Calculated properties

| compound | system | method | remark | result |
|---|---|---|---|---|
| a-InZnO (In:Zn = 1:2) | Zn atom (bonded to 4 O; 2.41 Å from the defect) at an O vacancy holding two H (charge +2; as one H on metal and a hydroxyl; the missing O was bonded to 2 In and 2 Zn; nearest metals In at 2.1 Å, Zn at 2.1 Å, Zn at 2.4 Å, In at 2.8 Å and Zn at 3.0 Å) | HSE06 on r2SCAN geometries | such values missed their lab check; a learned potential made the glass; the sign means little, as η is near 1 | ⁶⁷Zn quadrupolar coupling constant C_Q -21.1 MHz |
| a-GaZnO (Ga:Zn = 1:5) | Zn atom (bonded to 4 O; 3.34 Å from the defect) at an O vacancy (charge 0; the missing O was bonded to 1 Ga and 3 Zn; nearest metals Ga at 1.5 Å, Zn at 1.6 Å, Zn at 2.7 Å, Zn at 2.8 Å and Zn at 3.1 Å) | HSE06 on r2SCAN geometries | such values missed their lab check; a learned potential made the glass | ⁶⁷Zn quadrupolar coupling constant C_Q -17.8 MHz |
| amorphous Ga-Zn oxide (Ga:Zn = 1:2) | Zn atom (neighbours O at 1.99, 2.00 and 2.02 Å; H at 1.61 Å; nearest metal Zn at 2.70 Å; 1.61 Å from the defect) at interstitial H (charge -1; as H on metal; nearest metals Zn at 1.6 Å, Zn at 1.7 Å, Zn at 2.9 Å, Zn at 3.1 Å and Ga at 3.2 Å) | r²SCAN | such values missed their lab check; a learned potential made the glass; usually not the lowest form at this charge | ⁶⁷Zn quadrupolar coupling constant C_Q 16.1 MHz; electric-field-gradient (EFG) asymmetry η 0.70 |
| amorphous In-Zn oxide (In:Zn = 1:3) | Zn atom (bonded to 4 O at 1.98 to 2.04 Å), defect-free, quenched sample 5 | HSE06 on r2SCAN geometries | such values missed their lab check; a learned potential made the glass; the sign means little, as η is near 1 | ⁶⁷Zn quadrupolar coupling constant C_Q -15.8 MHz |
| a-InGaZnO (In:Ga:Zn = 2:1:3) | Zn atom (bonded to 4 O at 1.90 to 2.09 Å), undefected host, quenched structure no. 5 | r²SCAN | such values missed their lab check; a learned potential made the glass | ⁶⁷Zn quadrupolar coupling constant C_Q 25.1 MHz; electric-field-gradient (EFG) asymmetry η 0.49 |
| a-InZnO (In:Zn = 1:5) | Zn atom (bonded to 4 O; 2.50 Å from the defect) at interstitial H (charge -1; as a hydroxyl; nearest metals Zn at 2.5 Å, Zn at 2.6 Å, Zn at 2.6 Å, Zn at 2.7 Å and In at 2.7 Å) | LAK on r2SCAN geometries | such values missed their lab check; a learned potential made the glass; it may ionize in a larger cell; metals trap two of the electrons, and in HSE06 such forms are almost never as stable as charge +1; includes a lasting rearrangement of the glass | ⁶⁷Zn quadrupolar coupling constant C_Q -5.8 MHz |
| a-InGaZnO (In:Ga:Zn = 1:3:6) | Zn atom (bonded to 4 O; 2.96 Å from the defect) at an O vacancy (charge +2; the missing O was bonded to 4 Zn; nearest metals Zn at 2.4 Å, Zn at 2.8 Å, Zn at 3.0 Å, Zn at 3.1 Å and Ga at 3.6 Å) | LAK on r2SCAN geometries | such values missed their lab check; a learned potential made the glass; includes a lasting rearrangement of the glass | ⁶⁷Zn quadrupolar coupling constant C_Q -23.1 MHz |
| amorphous Ga-Zn oxide (Ga:Zn = 1:1) | Zn atom (bonded to 4 O; 3.33 Å from the defect) at an O vacancy (charge 0; the missing O was bonded to 1 Ga and 2 Zn; nearest metals Ga at 1.5 Å, Zn at 1.8 Å, Zn at 2.1 Å, Ga at 2.8 Å and Ga at 3.3 Å) | HSE06 on r2SCAN geometries | such values missed their lab check; a learned potential made the glass | ⁶⁷Zn quadrupolar coupling constant C_Q 21.7 MHz |